Computed values

Compound & Case & Theory & Remark & Areal density of contacts between hafnium in the film and ruthenium in the electrode [per nm²] & Minimum d(Hf–Ru) across the interface (film Hf, electrode Ru) [angstrom] & Mean contact distance between the film's hafnium and the electrode's ruthenium atoms [angstrom] \\
\hline
short-circuited Ru(0001)/Pca2_1-Hf$_{0.5}$Zr$_{0.5}$O$_2$(111)/Ru(0001) heterostructure & 6 cation planes thick, ordered alloy, hcp Ru strained to fit the film, abrupt single-domain model, polarization counted from cubic fluorite, with In in place of all the outermost cations and 1/2 O removed for each outermost cation at its top interface, polarized toward the top interface, at the interface that the polarization points away from & r2SCAN+rVV10 & not checked against measurements & 15.5 & 3.01 & 3.44 \\